{"formula": "α-Al2O3", "sg": "R-3c", "case": "C on O's site next to Y on Al's site, charge 0, spin 1, about C1 symmetry, nucleus: Al with 5 O at 1.85 to 2.03 Å and 1 C at 1.93 Å, 1.93 Å from the atom with the most spin", "xc": "PBEsol on HSE06 geometries", "remark": "the isotropic part lacks core polarization", "isotropic ²⁷Al HFCC [MHz]": -23.5, "²⁷Al anisotropic hyperfine constant b (A∥ = a + 2b) [MHz]": 1.46}
{"formula": "AlN", "case": "lithium–titanium defect pair (Li_Al–Ti_Al), charge +1, spin 1, about C1 symmetry, nucleus: Al with 4 N at 1.86 to 1.89 Å, 1.89 Å from the atom with the most spin", "xc": "PBEsol on HSE06 geometries", "remark": "the ground state is unsure; the isotropic part lacks core polarization", "isotropic ²⁷Al HFCC [MHz]": -10.6, "²⁷Al anisotropic hyperfine constant b (A∥ = a + 2b) [MHz]": 0.32}